## AuIn (P4/mmm, no. 123), input structure: Cmmm, No. 65
GGA-PBEsol results
bulk modulus B: 103 GPa

## Sc2O3 (R-3c)
rigid-ion Morse (force field) results
bulk modulus B: 208 GPa
measured: Sc2O3 (Ia-3): bulk modulus 154 GPa

## Mg₆Zn₂PN (P4/mmm, no. 123)
PET-OMat-S (machine-learned potential) results
bulk modulus B: 50 GPa

## TiVMnRu (P4mm, no. 99)
PET-OMat-S (machine-learned potential) results
bulk modulus B: 210 GPa